DFT results

Task: estimate the G₀W₀@r2SCAN (with r2SCAN's spin-orbit coupling added) result for BiGaSe3 in Ama2.
Answer: computed min. direct gap (G0W0, incl. SOC) 1.91 eV and computed G0W0+SOC direct–fundamental gap difference 0.08 eV

Task: estimate the G₀W₀@r2SCAN (with r2SCAN's spin-orbit coupling added) result for MgCdAs₄ (magnesium cadmium arsenide) in P222₁.
Answer: computed min. direct gap (G0W0, incl. SOC) 1.60 eV and computed G0W0+SOC direct–fundamental gap difference 0.00 eV

Q: What does G₀W₀@r2SCAN (with r2SCAN's spin-orbit coupling added) give for GaMgON in Pca2₁?
A: The computed min. direct gap (G0W0, incl. SOC) is 4.08 eV and the computed G0W0+SOC direct–fundamental gap difference is 0.01 eV.

Q: What does G₀W₀@r2SCAN (with r2SCAN's spin-orbit coupling added) give for In2Te2S in Imm2?
A: The computed min. direct gap (G0W0, incl. SOC) is 1.88 eV and the computed G0W0+SOC direct–fundamental gap difference is 0.00 eV.

Q: What does G₀W₀@r2SCAN (with r2SCAN's spin-orbit coupling added) give for RhAsSe in P2₁3?
A: The computed min. direct gap (G0W0, incl. SOC) is 1.92 eV and the computed G0W0+SOC direct–fundamental gap difference is 0.37 eV.

Task: estimate the G₀W₀@r2SCAN (with r2SCAN's spin-orbit coupling added) result for Zn₂NH₃Se₂ in Pmn2₁.
Answer: computed min. direct gap (G0W0, incl. SOC) 3.14 eV and computed G0W0+SOC direct–fundamental gap difference 0.00 eV

Q: What does G₀W₀@r2SCAN (with r2SCAN's spin-orbit coupling added) give for Cd2Al2Te5 in C2?
A: The computed min. direct gap (G0W0, incl. SOC) is 2.44 eV and the computed G0W0+SOC direct–fundamental gap difference is 0.00 eV.

Task: estimate the G₀W₀@r2SCAN (with r2SCAN's spin-orbit coupling added) result for SiSe2 in I-42d.
Answer: computed min. direct gap (G0W0, incl. SOC) 3.84 eV and computed G0W0+SOC direct–fundamental gap difference 0.00 eV